DFT results

1. BaSr2Pd2 (Cmc21, #36): r2SCAN+rVV10 energy width ΔE of the hyperbolic window 0.00 eV, average interband ε₂ between 800 and 2500 nm 28
2. CaNiPdGa2 (I-4m2, #119): DFT (r2SCAN) energy width ΔE of the hyperbolic window 0.00 eV, average interband ε₂ between 800 and 2500 nm 39
3. Cu5Ga3 (Cmmm, #65): DFT (r2SCAN) energy width ΔE of the hyperbolic window 0.00 eV, average interband ε₂ between 800 and 2500 nm 32
4. SrAu2Si (Cmcm, #63): DFT (r2SCAN) energy width ΔE of the hyperbolic window 0.00 eV, average interband ε₂ between 800 and 2500 nm 26
5. YCuZn (P-62m, #189): DFT (r2SCAN) energy width ΔE of the hyperbolic window 0.00 eV, average interband ε₂ between 800 and 2500 nm 38
6. La15Mg4Al (P4/mmm, #123): DFT (r2SCAN) energy width ΔE of the hyperbolic window 0.00 eV, average interband ε₂ between 800 and 2500 nm 58
7. Pt3GeBi2 (Cmcm, #63): DFT (r2SCAN) energy width ΔE of the hyperbolic window 0.00 eV, average interband ε₂ between 800 and 2500 nm 69
8. Y4ZrIr5 (P4/mmm): DFT (r2SCAN) energy width ΔE of the hyperbolic window 0.00 eV, average interband ε₂ between 800 and 2500 nm 45